DFT results

compound; space group; case; expt.; method; remark; VBM depth below vacuum [eV]
FrNa2Bi; Pmmn; (010) surface, 7.6 Å film; -; MS-B86bl; -; 2.55
(100)-oriented tetragonal TlInF3 surface; I4/mmm; d_slab = 8.6 Å; -; DFT (LDA); -; 5.89
(010)-oriented monoclinic Ga2Al2AsSb3 surface; Cm; d_slab = 10.7 Å; -; DFT-PBEsol; -; 4.77
Tl2ZnF4; I4/mmm; (100) surface, 10.3 Å film; -; DFT-PBEsol; -; 6.09
(100)-oriented orthorhombic KNa2P surface; Pmmn; d_slab = 14.7 Å; -; DFT-r2SCAN; -; 3.22
AgCuIn2Te4; I-42m; (100) surface, 15.8 Å film; -; DFT-HSE06; -; 5.67
CdHg3S2Te2; R3m; (11-20) surface, 4.4 Å film; -; DFT-PBEsol; -; 5.34
ZnSe; Pmmn; (100) surface, 8.0 Å film; ZnSe (F-43m): ionisation energy 6.76 eV; HSE03; -; 6.36
Ca3N2; C2/m; (100) surface, 4.9 Å film; -; HSE12s; -; 2.69
(100)-oriented tetragonal CaNiAsN surface; P4/nmm; d_slab = 3.7 Å; -; DFT-PBEsol; -; 3.35
(11-20)-oriented trigonal AlSiCN surface; P3m1; d_slab = 6.2 Å; -; WC; -; 5.20
MgCdSSe; Pm; (010) surface, 14.6 Å film; -; mBEEF; -; 6.50
monoclinic ordered PtS0.75Se1.25; Pm; freestanding sheet, number of layers: 1; -; vdW-DF-cx; doubtful; 5.92
At; Cmce; sheet, 4 layers; -; HSE06+D3; -; 6.06
Cs2MoOCl5; I4mm; (100) surface, 3.6 Å film; -; r2SCAN+D3(BJ); -; 5.73
HfNAt; -; substitutional P on the N site in a sheet, on 1 of 8 sublattice sites; -; DFT-HSE06; doubtful; 5.51
rhombohedral Te2As2S; R-3m; freestanding sheet, number of layers: 1; -; r2SCAN+D3(BJ); -; 5.01
(111)-oriented cubic Ra2Si surface; Fm-3m; d_slab = 9.3 Å; -; HLE17; -; 2.13
(11-20)-oriented trigonal NaLiBe2As2 surface; P-3m1; d_slab = 3.8 Å; -; DFT (LDA); -; 4.34
(010)-oriented triclinic CsS3 surface; P-1; d_slab = 9.1 Å; -; rSCAN; -; 4.32
(110)-oriented cubic Ba2AuP surface; Fm-3m; d_slab = 16.5 Å; -; DFT (LDA); -; 3.31
ordered W0.6Mo0.4S2; -; neutral S vacancy (site 4 of 5) in a sheet, cell size N_atoms = 30; -; HSE12s; -; 6.05
(010)-oriented monoclinic Ca2ScBiO6 surface; P21/c; d_slab = 11.5 Å; -; MS1; -; 6.08
(11-20)-oriented trigonal CsPbTlBr6 surface; P312; d_slab = 3.8 Å; -; PBEsol+D3(BJ); -; 6.34
(101)-oriented tetragonal KTlCl4 surface; I41/a; d_slab = 12.6 Å; -; DFT (LDA); -; 7.32
(001)-oriented alpha-BaCu2S2 surface; -; d_slab = 10.2 Å; -; DFT-r2SCAN; -; 2.69
NaBGeO4; I-4; (100) surface, 9.6 Å film; -; vdW-DF-cx; -; 6.31
MgCdZnTe3; -; (010) slab, about 9 Å thick, orientation given in the ordered crystal's axes, with selenium in place of the outermost tellurium; -; HISS; -; 6.40
rhombohedral neptunyl fluoride (NpO2F2); R-3m; freestanding sheet, number of layers: 3; -; HISS; -; 10.98
(11-20)-oriented trigonal LaCuS2 surface; P3m1; d_slab = 8.1 Å; -; r2SCAN+rVV10; -; 4.07
ordered In0.875Ga0.125Se; -; freestanding sheet; -; DFT-r2SCAN; doubtful; 6.16
hexagonal titanium disulfide (TiS2); P63mc; freestanding sheet, number of layers: 2; -; rVV10; -; 5.97